| Compound | Theory | Remark | Rate constant k(25 °C) per path for descent of the step by the exchange mechanism [s⁻¹] | Rate constant k(100 °C) per path for descent of the step by the exchange mechanism [s⁻¹] | Rate constant k(250 °C) per path for descent of the step by the exchange mechanism [s⁻¹] | Rate constant k(400 °C) per path for descent of the step by the exchange mechanism [s⁻¹] |
|---|---|---|---|---|---|---|
| a single Sn adatom at an A step (with a square microfacet) of Cu(111) | transition-state theory on RPBE with r²SCAN+rVV10's prefactor | the same calculation in r2SCAN+rVV10 missed its lab check on barriers; the prefactor is assumed, and may be tenfold off | 1.1e+09 | 4.4e+09 | 2.2e+10 | 5.4e+10 |